Calculated properties

## 2H-aluminium nitride, substitutional B impurity at the Al site paired with a substitutional Ga impurity at the Al site (BAl–GaAl), charge +1, spin 1/2, about C1 symmetry, nucleus: Al with 4 N at 1.86 to 1.88 Å, 1.88 Å from the atom with the most spin, the lower in isotropic coupling's size of 2 such
HSE06 results
remark: the isotropic part lacks core polarization
principal ²⁷Al hyperfine value (smallest in size): -25.7 MHz
principal ²⁷Al hyperfine value (middle in size): -29.0 MHz
principal ²⁷Al hyperfine value (largest in size): -29.8 MHz

## alpha-aluminum(III) oxide, substitutional C impurity at the Al site paired with a substitutional Mg impurity at the Al site (CAl–MgAl), charge -1, spin 1/2, about C1 symmetry, nucleus: Al with 6 O at 1.76 to 2.08 Å, 2.9 Å from the atom with the most spin
HSE06 results
remark: the isotropic part lacks core polarization
principal ²⁷Al hyperfine value (smallest in size): 12.7 MHz
principal ²⁷Al hyperfine value (middle in size): 13.1 MHz
principal ²⁷Al hyperfine value (largest in size): 17.6 MHz